## β-Sr2GeN2, (110) face, 7.3 Å thick
PBEsol results
surface energy: 0.82 J/m²